Computed values

Crystal, Space group, Case, Theory, Remark, Result
SnFeH, Pmma, -, DFT-r2SCAN, -, density of electronic states g(E) within roughly 0.2 eV on either side of the Fermi level 0.439 states/eV per atom; spin polarisation in the vicinity of the Fermi level -28.67 %; highest spin magnetic moment among all atomic sites 1.984 Bohr magnetons
MnIr4Ge6, I-42m, -, DFT-r2SCAN, not the ground state, net spin moment 0.4 μB/atom
MnFe3Pb4, R3, -, PBEsol+DMFT, -, largest long-lived d-shell local moment in the paramagnetic state 3.569 Bohr magnetons; instantaneous d-shell moment (maximum over sites) 3.699 Bohr magnetons
Ni5Ge, C2/m, +2% biaxial strain in the (100) plane, DFT-PBEsol, -, V/N 11 Å3/atom